First-principles data

## arsenopyrite-type RuSbTe (P21/c), As on Te's site, in the growth that favours it most
r2SCAN with HSE06 band edges results
formation energy at the VBM for charge state 0: 0.92 eV
formation energy at the VBM for charge state -1: 0.93 eV

## SrBe3O4 (P-62c), lithium atom occupying a strontium lattice site (LiSr), in the growth that favours it most
r2SCAN with HSE06 band edges results
remark: further charges may be stable
formation energy at the VBM for charge state +1: 2.64 eV
formation energy at the VBM for charge state 0: 2.20 eV
formation energy at the VBM for charge state -1: 3.82 eV